compound  space group  case  theory  atomic volume [Å³/atom]
AlGa2N2P  P3m1  P = 10 GPa  PET-OMat-S (machine-learned potential)  13
SnCdPb2Te4  R3m  P = 2 GPa  MACE-MPA-0 (machine-learned potential)  32